A C atom (in C2H6Ga; bonded to 3 H and Ga; one of 2 alike) of reacted GaMe3 (split into C2H6Ga (on O) and CH3 (on Si)) on surface of dried amorphous SiO2, with exposed Si atoms under strain and 1.4 free OH per square nanometre (adsorbed at a surface density of 0.69 × 10¹⁴ per cm²) was studied in HSE06 ΔSCF on r²SCAN+rVV10 geometries (remark: its lab check passed, but had no case like this; one small patch, and a learned potential made the glass; the surface is metastable, as it has a lower form; other products may be lower), where its C 1s XPS peak position on a binding-energy scale zeroed at the adsorbate-free surface's vacuum level and calibrated with one measured line equals 289.77 eV.